Calculated properties

ScInN2 (space group R-3m) by PET-OMat-S (machine-learned potential) (remark: without LO-TO splitting) => top optical phonon 545 cm⁻¹
NiAg3 (space group P-6m2) by PET-OMat-S (machine-learned potential) (remark: without LO-TO splitting) => top optical phonon 214 cm⁻¹
B2 LuMg (space group Pm-3m) by PET-OMAD-S (machine-learned potential) (remark: without LO-TO splitting) => top optical phonon 224 cm⁻¹
NbCo2Cu (space group P4/mmm) by MACE-MPA-0 (machine-learned potential) (remark: without LO-TO splitting) => top optical phonon 241 cm⁻¹
VB2 (space group P6/mmm), using the TaB2 cell parameters by DFT-PBEsol (remark: without LO-TO splitting) => top optical phonon 802 cm⁻¹
Pd2Si (space group Fm-3m) by DFT-PBEsol (remark: without LO-TO splitting) => top optical phonon 328 cm⁻¹
α-LiAlO2, -3% strain applied along the [0001] axis by PET-OMat-S (machine-learned potential) (remark: without LO-TO splitting) => top optical phonon 706 cm⁻¹
hcp Zr, under 1.5 GPa pressure by DFT-PBE (remark: without LO-TO splitting) => top optical phonon 159 cm⁻¹